Computed values

When Al2SiS (I-42d) is calculated with Boltzmann equation in r2SCAN, the ratio of the best direction's lattice thermal conductivity to the worst's at 300 K by the Boltzmann equation in r2SCAN is 1.02, the lattice thermal conductivity in its worst direction at 300 K by the Boltzmann equation in r2SCAN is 23.68 W/(m K), the mean width of the phonons, as a share of their frequency, in r2SCAN at 300 K is 0.9 % and the mean lattice thermal conductivity at 300 K by the Boltzmann equation in r2SCAN is 23.98 W/(m K). We ran r2SCAN on tetragonal LaZnSbO (P4/nmm) and found that its volume is 21.4 Å³/atom.